Simulation summary

AlBN2 in Pm, V_{Al} (q = 0), 32-atom cell by mBJ → net μ_spin per cell 1 μB, largest atomic spin magnetic moment 0.282 μB
In2GaAlO6 in P-6m2, V_{In} (q = 0), 30-atom cell by SCAN → net μ_spin per cell 3 μB, largest atomic spin magnetic moment 0.322 μB
ordered Ge0.25Si0.75 in P3m1, As_{Si} (site 5 of 9), 1 in 27 by r2SCAN (remark: doubtful) → net μ_spin per cell 0.250 μB, largest atomic spin magnetic moment 0.016 μB
Sr2FeH6 in Fm-3m, V_{H} (q = 0), 36-atom cell by r2SCAN → net μ_spin per cell 1.001 μB, largest atomic spin magnetic moment 0.544 μB